First-principles data

K₄TeO₅ in I4, No. 79 by r²SCAN → mean Bader basin volume (K) 20.0 Å³, mean Bader basin volume (Te) 11.4 Å³, mean Bader basin volume (O) 17.5 Å³
Hf₃Rh₂PdGaAl₂ in Amm2, No. 38 by r²SCAN → mean interband ε2 from 800 to 2500 nm 23